At the LDA level, RbNaZnS₂ (space group No. 15) shows a calculated VBM–CBM gap of 2.26 eV.

According to r²SCAN+D3(BJ), CdZn₃SeTe₃ (space group No. 160) (at 2 gigapascals) has a calculated VBM–CBM gap of 1.55 eV.

At the LDA level, FeCu₂In₄ (space group No. 139) (remark: not the ground state) shows a calculated VBM–CBM gap of 0.00 eV.

At the LC-ωPBE level, Li3OI (space group Pm-3m) shows a calculated VBM–CBM gap of 10.56 eV.